w-ZnO with 12.5% Al and 6.25% compensating vacancies on the cation sublattice, zero stress, one Zn39Al6O48 SQS supercell, coherent switching path through the planar layered-hexagonal structure by r2SCAN meta-GGA (remark: not checked against measurements) -> transition-state energy for polarization switching, relative to the initial polar state 70.9 meV per formula unit, energy of the switched state relative to the initial state, with the dopant sites unchanged -2.9 meV per formula unit
MoCp2Cl2 adsorbed on Mo(110) precovered with 5.7 CH3 per nm², 1.75 nm² surface supercell by rev-vdW-DF2 (remark: an adsorbed state may be short-lived) -> total net Bader charge summed over the adsorbate atoms -1.54 e, adsorption-induced work function shift Δφ 0.29 eV, wavenumber of the stiffest harmonic adsorbate mode 3158 1/cm
wurtzite Al0.75Sc0.25N alloyed with Mg and Zr at 8.33% and 8.33% of the cation sites, respectively, zero stress, one Al28Sc12Zr4Mg4N48 SQS supercell, coherent switching path through the planar layered-hexagonal structure by DFT (PBEsol) (remark: the same calculation in r2SCAN+rVV10 missed its lab check; real films switch at far lower fields) -> theoretical intrinsic coercivity from the steepest slope of the polarization-reversal path, forward 5.9 MV/cm, intrinsic E_c from the steepest slope of the path (backward) 4.9 MV/cm
CdS (cadmium sulfide) (space group F-43m, cubic), tensile loading in the [111] direction, uniaxial stress state by RPBE (remark: not checked against measurements) -> engineering strain corresponding to the ideal tensile strength 12.5 %
Mo3Si (space group Pm-3n), Br trapped at a vacancy of Si by RPBE on rescaled r2SCAN geometries (remark: not checked against measurements; the small cell strains the interstitial, raising its energy) -> log10 of the vacancy concentration per host atom required to trap 50% of the Br at 100 °C -104.8, log10 of the vacancy concentration per host atom required to trap 50% of the Br at 400 °C -58.5, log10 of the vacancy concentration per host atom required to trap 50% of the Br at 800 °C -37.0
the aqueous cleavage of the Mo-O bond of MoO2(OH)-OMoO2OH (a cluster model of MoO3) by HF2⁻, 3 further explicit waters, etchant at 1 mol/L, a path on which the metal first binds the new group by ωB97M-V/C-PCM//B3LYP-D4 (remark: this method missed its lab check; the change with temperature is unreliable; a lower path may exist; the metal has fewer neighbors than in many solids, so may react far more easily than its film; the metal may hold too few waters; ωB97M-V's barriers on metals are below measured ones; forms with a further bridge, which can be much lower, were left out) -> log10(k_Eyring/s⁻¹) per bond at 80 °C with 1 mol/L etchant 5.9
reaction Ru(cyclo[CH2CHCHCHCHCH])(cymene)* → Ru(cymene)* + cyclo[CH2CHCHCHCHCH]* on Ru(0001), cymene: p-cymene by harmonic transition-state theory on rev-vdW-DF2 (remark: this method missed its lab check on barriers; an adsorbate's ring lies on the surface, and has nearly left its metal; the barrier may be far too high, as the path may not begin at the reactant's lowest pose; no saddle, as the path falls straight to the products) -> 200 °C forward rate constant, log10(k/s⁻¹) 1.7, 300 °C forward rate constant, log10(k/s⁻¹) 3.8, 400 °C forward rate constant, log10(k/s⁻¹) 5.2
gaseous GeCl3(SMe), name: trichloro(methanethiolato)germane by binary-encounter-Bethe (BEB) theory on G0W0 levels//ωB97X-D3(BJ) (remark: not checked against measurements) -> total electron-impact ionization cross section Q_ion(100 eV) 18.8 Å², total electron-impact ionization cross section Q_ion(200 eV) 14.4 Å², total electron-impact ionization cross section Q_ion(500 eV) 8.14 Å², total electron-impact ionization cross section Q_ion(1000 eV) 4.86 Å²
cubic GaAs, complex formed by silicon incorporated on the arsenic sublattice and selenium incorporated on the arsenic sublattice, q = 0, point group Cs by PBEsol at r2SCAN's lattice -> average distance between the defect Si and its 4 neighbouring Ga atoms in a supercell of 64 lattice sites sampled at a single k-point 2.370 Å
the reaction AlH(CH3)Cl* → AlH(CH3)* + Cl* on Al/Cu-terminated θ-CuAl2(101) by harmonic transition-state theory on RPBE//rev-vdW-DF2 -> 200 °C forward rate constant, log10(k/s⁻¹) 11.9, 300 °C forward rate constant, log10(k/s⁻¹) 12.1, 400 °C forward rate constant, log10(k/s⁻¹) 12.2, log10(k_rev/s⁻¹) at 300 °C, per site at unit coverages 11.2, base-10 logarithm of the reactive sticking coefficient at 300 °C 0.0
orthorhombic antipolar ZrO2 (space group No. 61, Pbca) containing strontium on 3.12% and niobium on 6.25% of its cation sites, stress-free, Zr29Nb2SrO64 SQS supercell, one configuration by r2SCAN+rVV10 (remark: not checked against measurements) -> relative energy with respect to the ferroelectric Pca2_1 phase -14.7 meV per formula unit
the gas-phase protolysis Mo(NH2)3Cl2 + NH3 → Mo(NH2)4Cl + HCl by ωB97X-D3(BJ) -> length of the reacting Mo–Cl bond in the first reactant 2.34 Å, Mayer's bond order for the reacting molybdenum-chlorine bond in the first-listed reactant 1.01, Hirshfeld stockholder charge of the first reactant's molybdenum atom 0.75 e, R_H–N (reacting bond in reactant 2) 1.01 Å, MBO of the reacting H–N bond in reactant 2 1.00
amorphous GaZnO_x (Ga/Zn = 5/1), 12 O atoms (those within 4 Å of the defect) at an O vacancy (charge 0; the missing O was bonded to 3 Ga and 1 Zn; nearest metals Ga at 1.4 Å, Ga at 1.8 Å, Zn at 2.6 Å, Ga at 2.8 Å and Ga at 3.5 Å) by r2SCAN meta-GGA (remark: not checked against measurements; a learned potential made the glass; includes a lasting rearrangement of the glass) -> average defect-induced change in the initial-state O 1s binding energy of the same atoms -0.08 eV
adsorbate-free RuAl(110), ordered monolayer of the thiol C8H18S (R-SH → RS* + ½ H2, R = octyl), 3.19 molecules per square nanometre, with 2 in the computational cell by BEEF-vdW on rev-vdW-DF2 geometries (remark: not checked against measurements; r2SCAN+rVV10's magnetism here may be an artefact) -> reaction energy per molecule relative to the uncoated surface and gas-phase molecules (negative = favorable) -2.25 eV, WF of the uncoated surface 4.91 eV
amorphous InZnO_x (In/Zn = 1/3), O atom (bonded to 1 In and 3 Zn at 1.91 to 2.32 Å), pristine, quenched model 7 by r2SCAN meta-GGA (remark: such values missed their lab check; a learned potential made the glass) -> NQCC C_Q for ¹⁷O -3.59 MHz, electric field gradient asymmetry parameter 0.09
SiC (space group F-43m), P on C's site at the Si core of the 90° Shockley partial, Burgers vector 1/6⟨112⟩, line along ⟨110⟩, glide plane (111), core structure: glide set, with the double-period reconstruction, one defect per 12.3 Å of line by HSE06 on r2SCAN geometries (remark: not checked against measurements) -> lowest-formation-energy charge state in the dislocation core, E_F at midgap 1 e, lowest-formation-energy charge state in the bulk crystal, E_F at midgap 1 e